formula  system  theory  remark  forward barrier Ea,fwd, referenced to the adsorbed reactant [eV]  reverse reaction barrier with respect to separately adsorbed products [eV]  change in transition-state energy from the clean surface, with both energies relative to the gas [eV]
HCOOH* → COOH* + H* on Mo(110) already carrying 2.7 × 10¹⁴ CH2CHCH2/cm²  1.12 nm² cell  r2SCAN+rVV10//rev-vdW-DF2  the same calculation in rev-vdW-DF2 missed its lab check on clean surfaces' barriers  0.13  1.00  0.15